DFT results

[HSE06] MgO3Zr(11-20) surface [R-3], 5.3 Å thin film: EA = 2.20 eV
[r²SCAN+D3(BJ)-ATM+SOC] ordered NbAs0.5P0.5 [C2], Ta_Nb center (site 5 of 5), 1-in-16 replacement (remark: doubtful: it includes the strain energy of another functional's geometry): substitutional energy = 0.24 eV
[r²SCAN] GdLuO3 [Pnma], (001) surface, 8.4 Å film: total magnetic moment per atom = 1.40 μ_B/atom
[HSE06] In2NiPd9 [P4/mmm], Fe_Pd center (site 3 of 4), 1-in-18 replacement (remark: doubtful: it includes the strain energy of another functional's geometry): substitutional energy = -0.23 eV
[PET-OMat-S (machine-learned potential)] C6Cr3NbTa2 [P3m1], P_C center (site 5 of 6), 1-in-24 replacement: substitutional energy = 0.14 eV
[HSE06] Nb3Ru4Al [P4/mmm], neutral Nb vacancy (14-fold site), 32-atom cell: density of states within about 0.4 eV of the Fermi energy = 0.422 states/eV per atom
[HISS] Al2C2Hf3Nb(11-20) surface [P3m1], 6.4 Å thin film: computed band gap Eg = 0.00 eV
[PBEsol] BiGa4In, (11-20) film, ca. 7 Å thick, outermost gallium exchanged for germanium: nearest-neighbor distance averaged over all atoms = 2.785 Å, out-of-plane distance between the outermost atoms = 5.247 Å, nearest-neighbour separation between a substitutional atom and the host film = 2.621 Å
[r²SCAN] Al2Mo5Ti [R-3m], neutral Va_Al center, 32 atoms/cell: greatest distance moved by any host atom = 0.729 Å
[r²SCAN] Ga2LaPdSi(100) surface [Imm2], 12.5 Å thin film: density of states within about 0.2 eV of the Fermi energy = 0.366 states/eV per atom
[PBEsol] Ag4As2Ba [P42/mnm], S_As center, 1-in-8 replacement: density of states within about 0.4 eV of the Fermi energy = 0.248 states/eV per atom
[SevenNet-l3i5 (machine-learned potential)] Al4Co3 [R3m]: Voigt–Reuss–Hill shear modulus = 42.21 GPa, Young's modulus E in the Hill approximation = 115.4 GPa, elastic stiffness coefficient c11 = 202.4 GPa, elastic stiffness coefficient c12 = 122.2 GPa, elastic stiffness coefficient c13 = 105.3 GPa, elastic stiffness coefficient c33 = 230.6 GPa
[HSE06] CoPd2Pt2(110) surface [I4/mmm], 5.7 Å thin film: total magnetic moment per atom = 0.77 μ_B/atom
[HSE06] Mo2V3W3 [Immm] (remark: doubtful: it includes the strain energy of another functional's geometry): ΔEf = -0.11 eV/atom
[r²SCAN] MgZnSSe [R3m], (11-20) surface, 8.0 Å film: computed band gap Eg = 3.11 eV
[r²SCAN] ordered Ba0.5Sr0.5Zn [R3m], neutral Ba_Sr center, 28 atoms/cell: density of states within about 0.4 eV of the Fermi energy = 0.937 states/eV per atom